Computed values

gallium ejected from its lattice site in GaAs under an applied strain of −1% was studied in PBEsol Born-Oppenheimer dynamics with relativistic knock-on kinematics, where its minimum electron kinetic energy for displacement (E$_{min}$) equals 197 keV.

the cation-first GaSb/AlGa$_{3}$Sb$_{4}$ interface with AlGa$_{3}$Sb$_{4}$ under +2.1% strain was studied in DFT-PBEsol, where its barrier strain magnitude equals 2.29 %.

Within PBEsol, Ge: germanium with 1 B and 1 N added, and 3 Ge removed, in charge state −1, structure 814a2f is found to have an energy relative to the initial configuration of -0.39 eV.

rhombohedral TlBiO$_{3}$ (R3c, No. 161) was studied in DFT-r2SCAN, where its total magnetic moment per atom equals 0.00 Bohr magnetons per atom.